{"formula": "a-In-Ga-O (cation ratio In:Ga = 1:5)", "case": "Ga atom (bonded to 5 O; to 4 O without the defect; 3.44 Å from the defect) at interstitial H (charge -1; as a hydroxyl; nearest metals Ga at 2.3 Å, Ga at 2.5 Å, Ga at 2.6 Å, Ga at 2.7 Å and Ga at 2.7 Å)", "xc": "r2SCAN", "remark": "such values missed their lab check; a learned potential made the glass; metals trap two of the electrons, and in HSE06 such forms are almost never as stable as charge +1; includes a lasting rearrangement of the glass", "quadrupole coupling C_Q of ⁷¹Ga [MHz]": -8.5, "field-gradient asymmetry η": 0.36}
{"formula": "gaseous HfCpF2", "case": "name: (cyclopentadienyl)difluorohafnium", "xc": "binary-encounter-Bethe (BEB) theory on G0W0 levels//ωB97X-D3(BJ)", "remark": "not checked against measurements", "electron-impact ionization rate coefficient (Maxwellian electrons, kT = 2 eV) [m³/s]": 9.4e-16, "electron-impact ionization rate coefficient (Maxwellian electrons, kT = 3 eV) [m³/s]": 5.2e-15, "electron-impact ionization rate coefficient (Maxwellian electrons, kT = 5 eV) [m³/s]": 2.7e-14, "electron-impact ionization rate coefficient (Maxwellian electrons, kT = 10 eV) [m³/s]": 1.3e-13}
{"formula": "SiH2(NHtBu)2 adsorbed on bare Pd(111)", "case": "coverage 0.61 per nm², reacted: split into SiC8H20N2 (on Pd) and 2 × H (on Pd), 2 Si-H bonds opened", "xc": "r2SCAN+rVV10", "shortest bond from adsorbate Si to surface Pd [Å]": 2.27, "shortest bond from adsorbate N to surface Pd [Å]": 2.25, "shortest bond from adsorbate H to surface Pd [Å]": 1.76}
{"formula": "β-gallium oxide", "case": "manganese-for-gallium substitution (MnGa), charge-neutral, spin S = 4/2, on the Ga(oct) sublattice", "xc": "PBEsol", "on-site force constant of Mn (softest direction) [eV/Å²]": 12.3, "on-site force constant of Mn (intermediate direction) [eV/Å²]": 21.5, "on-site force constant of Mn (stiffest direction) [eV/Å²]": 22.4}
{"formula": "gaseous Pt(allyl)2", "case": "name: bis(allyl)platinum", "xc": "CCSD(T)//ωB97X-D3(BJ)", "remark": "not checked against measurements", "vertical ionization energy [eV]": 7.90, "adiabatic ionization energy [eV]": 7.54}
{"formula": "amorphous InGaZnO₄ with 6.9×10¹⁴ OH/cm²", "case": "reaction O-H* + O-SiHCl2* → (O)2SiHCl* + HCl (later ligand exchange; following O-H* + SiHCl3 → O-SiHCl2* + HCl; the grafted Si is bonded to one O of the surface), lateral cell area of 1.16 nm²", "xc": "transition-state theory on RPBE//r2SCAN+rVV10", "remark": "r2SCAN+rVV10 missed its lab check on barriers; may be largely strain; one patch of a glass that a learned potential made", "log10 of the rate constant of crossing the barrier in s⁻¹ (100 °C)": 0.6, "log10 of the rate constant of crossing the barrier in s⁻¹ (200 °C)": 3.0, "log10 of the rate constant of crossing the barrier in s⁻¹ (300 °C)": 4.5, "log10 of the rate constant of crossing the barrier in s⁻¹ (400 °C)": 5.5}
{"formula": "substitutional Zn on an Al site near the amorphous Al₂O₃/amorphous InGaZnO₄ interface", "case": "a-Al₂O₃ side, 0.4 Å from interface 2, site with 4 O nearest neighbors", "xc": "HSE06", "remark": "one site in one model; shallow levels aren't counted", "stable charge with the Fermi level at the VBM of amorphous InGaZnO4 [e]": 1, "stable charge with the Fermi level at the CBM of amorphous InGaZnO4 [e]": -1}
{"formula": "aqueous cleavage of the Si-N bond of Si(OSi(OH)3)(OH)2-NHSiH3 (a cluster model of nitride with silica on it) by HF with H3PO4", "case": "3 additional explicit water molecules, 1 M preassociated etchant, associative pathway", "xc": "ωB97M-V/C-PCM//B3LYP-D4", "remark": "this method missed its lab check; the change with temperature is unreliable; ωB97M-V's Si-N barriers are far below those from measured etch rates", "log10 of the Eyring rate per bond in s⁻¹ (80 °C, 1 mol/L of preassociated etchant)": 7.0, "log10 of the Eyring rate per bond in s⁻¹ (160 °C, 1 mol/L of preassociated etchant)": 5.8}
{"formula": "tetragonal rutile tin dioxide", "case": "iron at an interstitial site (Feᵢ), 1 × 10^20 defects per cm^3, each with charge +2 and 4 unpaired electrons, no phonon scattering by free carriers", "xc": "r2SCAN + T-matrix and Boltzmann transport", "remark": "this method missed its lab check on dopants that give free carriers; the defect's scattering is probably a little low; leaves out scattering by the defect's spin or reorientation", "mean phonon-defect scattering rate from the force-constant change alone (1.5 THz) [ns⁻¹]": 2.4, "mean phonon-defect scattering rate from the force-constant change alone (2 THz) [ns⁻¹]": 9.9, "mean phonon-defect scattering rate from the force-constant change alone (3 THz) [ns⁻¹]": 73, "mean phonon-defect scattering rate from the force-constant change alone (4 THz) [ns⁻¹]": 84, "mean phonon-defect scattering rate from the force-constant change alone (6 THz) [ns⁻¹]": 100, "mean phonon-defect scattering rate from the force-constant change alone (8 THz) [ns⁻¹]": 130}
{"formula": "[Ag(C₃H₄N₂)₂]+ in water", "case": "linear, singlet, ligand bound by 2 ring N, protonated at ring N ×2; ligand, in any protonation state: pyrazole", "xc": "B3LYP-D4/C-PCM with 12 explicit outer waters", "mean bond length from Ag to the ligand's ring N [Å]": 2.106, "number of hydrogen bonds donated to the outer waters": 2, "number of hydrogen bonds accepted from the outer waters": 0.00}
{"formula": "[Pb(C₂H₇NO)₂(H₂O)₂]²⁺(aq)", "case": "pentagonal pyramidal, singlet, ligand bound by 2 alcohol OH and 2 amine N, protonated at coordinated alcohol O ×2; ligand, in any protonation state: ethanolamine", "xc": "ωB97M-V/SMD//B3LYP-D4 with 12 explicit outer waters", "total intrinsic atomic orbital charge on the outer waters [e]": 0.20}
{"formula": "adsorbate-free monoclinic ZrO₂(001)", "case": "etch step CF4(g) → CF3 (on 1 O and 1 Zr) + F (on 2 Zr) (CF4 breaking its C-F bond), 1.07 nm² slab model", "xc": "r2SCAN+rVV10", "remark": "the surface is metastable, as it has a lower form", "change in the cell's outward dipole (with the products adsorbed, from the surface before the step) [e Å]": -0.17}